DFT results

crystal	space group	functional	result
PdPtP	Pnma	r2SCAN	reflectance at a wavelength of 450 nm 52 %; reflectance at a wavelength of 550 nm 53 %; reflectance at a wavelength of 633 nm 59 %; reflectance at a wavelength of 650 nm 60 %
Y2ZnSnGe	Pmmn	r2SCAN	unscreened Drude plasma frequency ħω_p 2.34 eV; smallest eigenvalue of the unscreened plasma frequency tensor 2.04 eV; lowest plasmon energy ħω_pl 14.02 eV; solar absorptance at zero transmittance 50 %; VLT (10 nm film) 28 %; energy width ΔE of the hyperbolic window 0.00 eV
La2ScIr4As3	P-4m2	r2SCAN	reflectance dip wavelength 550 nm; reflectivity at the dip 42 %
BaPdSn2	Cmcm	r2SCAN	worst-axis ρ0λ 33.9 ×10⁻¹⁶ Ω m²
Mn2FeInC	P4/mmm	r2SCAN	ΔEf -0.05 eV atom⁻¹
Ba11P10	Immm	r2SCAN+rVV10	dNN(P–P) 2.15 Å; nearest-neighbour bond length d(Ba–P) 3.04 Å
Li3LuP2	P-3m1	r2SCAN shifted to the HSE06 gap	calculated blueshift of the absorption onset from the bandgap 1.21 eV; direct absorption edge (α = 10 μm⁻¹) 2.21 eV; direct-transition absorption coefficient α(589 nm) 7.3 per μm; ideal solar cell efficiency for a 0.5 μm thick absorber with direct absorption only 6.4 %
Gd2FeSbO7	Imma	r2SCAN+U	mean Bader atomic volume of gadolinium 14.3 Å3; mean Bader atomic volume of iron 7.9 Å3; mean Bader atomic volume of antimony 9.0 Å3; mean Bader atomic volume of oxygen 13.2 Å3
Cs2ZrBr4F2	C2/m	r2SCAN+rVV10	average electron effective mass 3.10 m0
KLaTeS	R3m	r2SCAN+rVV10	calculated min. direct gap 2.46 eV; calculated band gap including spin-orbit coupling 1.76 eV
Mg2Ir12Si7	P-6	r2SCAN	interband contribution to ε2 at 3 eV 17; interband contribution to ε2 at 5 eV 8.9
LiSc2TaO6	R3	r2SCAN	mean Bader atomic volume of lithium 3.4 Å3; mean Bader atomic volume of scandium 8.5 Å3; mean Bader atomic volume of tantalum 9.1 Å3; mean Bader atomic volume of oxygen 14.3 Å3